First-principles data

Ca2CdS3 (P-3m1, No. 164) by DFT-r2SCAN -> high-frequency dielectric constant ε∞ (r2SCAN) 5.30
ZrO2 (Pca21) by DFT-r2SCAN -> self-trapped hole (STH) level above Ev 1.51 eV, hole self-trapping energy 0.52 eV
erbium oxysulfide (P-3m1, No. 164) by DFT-r2SCAN (remark: 4f levels left out) -> calculated Eg^dir 3.67 eV
Si2O4Se (R-3m, No. 166) by DFT-r2SCAN -> mean atomic volume 19 A^3/atom